{"compound": "OH-terminated α-cristobalite SiO₂(101) with 4.9 single Si-OH groups per nm²", "system": "gain peak (mostly the O-H stretch of OH bonded to Hf; the lower in wavenumber of 2 such) in the infrared difference spectrum (after less before, reacting groups only, field normal to the surface, 20 cm-1 line width) of the step O-HfCl(OH)2* + H2O → O-Hf(OH)3* + HCl (earlier: HfCl4 binds at O-H and loses Cl as HCl, then H2O replaces the grafted group's Cl with OH, releasing HCl (twice)), supercell cross-section 1.6 nm²", "method": "r²SCAN+rVV10", "remark": "not checked against measurements; the product may have lower forms", "increase in infrared intensity per cell (equivalent single line of the same height) [km/mol]": 2.5}